| compound | symmetry | case | functional | remark | ¹⁷⁷Hf isotropic hyperfine parameter a_iso [MHz] | ¹⁷⁷Hf dipolar HFC A_dip (A∥ = A_iso + 2A_dip) [MHz] |
|---|---|---|---|---|---|---|
| ordered Hf0.5Zr0.5O2 | Pc, no. 7 | Al_Hf-W_Hf associate, polar orthorhombic phase, Hf and Zr in alternate (001) planes, charge -2, spin 3/2, about C1 symmetry, nucleus: Hf with 7 O at 2.03 to 2.27 Å, 3.41 Å from the atom with the most spin | DD-PBE0 on HSE06 geometries | hardly checked against measurements for such a metal; the isotropic part lacks core polarization | 5.35 | 0.22 |